{"compound": "V2N", "space_group": "P-31m", "system": "one B atom captured by the V monovacancy, B at a site neighboring 1 N", "method": "DFT (r2SCAN)", "lowest of the three local vibrational mode energies of B (host atoms fixed) [meV]": 46, "ħω_2 of B in the frozen host (ω_1 ≤ ω_2 ≤ ω_3) [meV]": 75, "energy of the highest of the three local vibrational modes of B in a frozen host lattice [meV]": 89}